Calculated properties

DD-PBE0 on HSE06 geometries gives the (Hf_Al + Mg_Al) complex in aluminium nitride (AlN) (charge +1, spin 1/2, about Cs symmetry, nucleus: Hf with 5 N at 2.01 to 2.92 Å, part of the defect, 5.03 Å from the atom with the most spin) (remark: the isotropic part lacks core polarization) an A_iso(¹⁷⁷Hf) of 4.88 MHz and a ¹⁷⁷Hf anisotropic hyperfine parameter b (A∥ = a + 2b) of 0.60 MHz. PBEsol + Landauer transport predicts that the asymmetric 12.7° tilt grain boundary about [110], (-6 6 7)/(-7 7 5) in CsCl-type NiAl (remark: the same calculation in r2SCAN missed its lab check on pure metals' clean boundaries; a form of nearly equal energy has another resistance) has a resistance-area product of 0.362 fΩ m², a mean electron reflection probability of 28.1 % and a ballistic Landauer conductance per unit area of 0.7759 ×10¹⁵ S/m². a mean-field microkinetic model on RPBE//rev-vdW-DF2 (worse than guessing on published processes) gives thermal ALD of W on W(110) from WOCl4, then chd (doses: 10 Pa for 2 s then 100 Pa for 10 s, with 5 s purges, chd: 1,3-cyclohexadiene) (remark: this model missed its lab check; no growth of W; that may be false, as this functional puts deposition too far uphill) a net W deposition per ALD cycle at 100 °C of 0.00 atoms/nm², a net W deposition per ALD cycle at 200 °C of 0.00 atoms/nm² and a net W deposition per ALD cycle at 300 °C of 0.00 atoms/nm². r2SCAN ΔSCF on r2SCAN+rVV10 geometries predicts that a Ru atom (bonded to 4 O, and to N of the surface) of intact adsorbed RuO4 on bare cubic TaN(100), distorted (coverage 0.65 per nm²) (remark: not checked against measurements; the thin slab distorts; the surface is metastable, as it has a lower form; partly dissociated, with a bond stretched by over 18%; may be in another magnetic state; the slab is probably too thin, so it may be 0.4 eV off; a bond of the surface opens; less sure for a transition metal in a compound) has a work-function-corrected Ru 3d5/2 binding energy shift vs. Ru with 4 bonded O neighbours in RuO4 vapour (Φ of the adsorbate-free surface added) of -12.78 eV, a ruthenium 3d5/2 chemical shift (initial-state part, relative to ruthenium bonded to 4 O in RuO4 vapour, after adding the work function of the surface without adsorbates) of -8.58 eV and a final-state (FS) term of the Ru 3d5/2 CLS (ref. Ru bound to 4 O in RuO4 gas, adsorbate-free surface WF added) of -4.20 eV. optB88-vdW//rev-vdW-DF2 predicts that the reaction Mo(PhEt)2* → Mo(PhEt)* + PhEt* on Mo(110) precovered with 4.6 NH per nm² (1.75 nm² cell, PhEt: ethylbenzene) (remark: the same calculation in rev-vdW-DF2 missed its lab check on clean surfaces' barriers; the path may rise further; only an estimate, as no saddle converged) has an activation energy from the adsorbed reactant of 1.18 eV. r²SCAN predicts that polar orthorhombic (Pca21) Hf0.25Zr0.75O2 with Si on 3.12% of the cation sites (stress-free, one quasi-random Zr24Hf7SiO64 cell, uniform polarization reversal through the tetragonal structure) (remark: the same calculation in r2SCAN+rVV10 missed its lab check; real films switch at far lower fields) has an intrinsic switching field from the maximum slope of the energy path, forward of 5.7 MV/cm and an intrinsic coercive field for backward switching, from the steepest slope of the energy path of 5.2 MV/cm. B3LYP-D4/C-PCM with no outer waters gives aqueous [Ru(C2O4)2(H2O)2]²⁻ (octahedral, singlet, ligand bound by 4 carboxyl O; ligand, in any protonation state: oxalate) an internuclear distance between the most positively charged H and the O bonded to it of 0.971 angstrom, a vibrational ZPE of 269.8 kJ/mol and a coordination number of Ru of 6. LDA on r2SCAN+rVV10 geometries gives a short-circuited Pt(111)/wurtzite Al0.67Sc0.33N(0001)/Pt(111) capacitor (8 cation planes thick, ordered alloy with zigzag chains of the rarer cation, fcc Pt strained to fit the film, abrupt single-domain model, with 1 N removed and 1 O added for each outermost cation at its top interface) (remark: not checked against measurements; a band edge is near the Fermi level in r2SCAN+rVV10, so carriers may spill into the film; such voltages were far off in lab checks, mostly with the wrong sign) a built-in potential at zero displacement field (top minus bottom electron barrier) of -0.99 V. PBEsol ΔSCF on r2SCAN+rVV10 geometries gives a Cl atom (in Cl3Hf; bonded to Hf; Cl-Hf 2.35 Å) of reacted HfCl4 (split into Cl3Hf (on Hf and O) and Cl (on Hf)) on bare amorphous HfO2 (coverage 0.84 per nm²) (remark: not checked against measurements; one small patch, and a learned potential made the glass; other products may be lower) a Cl 2p3/2 XPS chemical shift referenced to the Cl atom bonded to Hf in the free HfCl4 molecule of -2.33 eV. B2GP-PLYP-D3(BJ)//ωB97X-D3(BJ) gives the gas-phase dissociative ionization e⁻ + Ni(vtms)(CO)3 → Ni(CO)3⁺ + SiMe3(vinyl) + 2 e⁻ (vtms: vinyltrimethylsilane) (remark: not checked against measurements; the double hybrid and the other functionals disagree) a reaction threshold energy from thermochemistry at 0 K of 10.86 eV. r2SCAN+rVV10 predicts that a gain peak (mostly the antisymmetric N-C stretch of CH3 bonded to N) in the infrared difference spectrum (after less before, reacting groups only, field normal to the surface, 20 cm-1 line width) of the step Zn-O-H* + Hf(NMe2)4 → Zn-O-Hf(NMe2)3* + HNMe2 (earlier: ZnMe2 binds at O-H and loses Me as CH4, then H2O replaces the grafted group's Me with OH, releasing CH4) on α-cristobalite SiO2(101) surface with 4.9 single silanol groups per nm² (1.6 nm² surface cell) (remark: such values missed their lab check in r2SCAN+rVV10; the product may have lower forms) has a harmonic normal-mode frequency of 1178 1/cm. DD-r2SCAN predicts that the (As_Si + Si_i) complex in elemental silicon (Si) (overall spin moment 0 μB when the defect charge is +1, 1 μB when it is 0) (remark: it has rearranged away from the named sites; one vibration describes it poorly; such values missed their lab check) has a mean number of phonons emitted (Huang–Rhys factor) on relaxing in charge state +1 from the charge 0 geometry of 20, an effective mode energy in charge state +1, one-dimensional +1/0 configuration coordinate of 13 meV, a mean number of phonons emitted (Huang–Rhys factor) on relaxing in charge state 0 from the charge +1 geometry of 25, an effective mode energy in charge state 0, one-dimensional +1/0 configuration coordinate of 14 meV and a photoluminescence linewidth at 0 K for recombination of a conduction-band electron with the defect in charge state +1 of 0.07 eV.